Simulation summary

Task: estimate the LDA result for NiAs-type TiTe.
Answer: formation energy from the elements -0.73 eV atom⁻¹

Q: What does SevenNet-l3i5 (machine-learned potential) give for Co7Ge3Si [P-6m2]?
A: The formation energy from the elements is -0.22 eV atom⁻¹.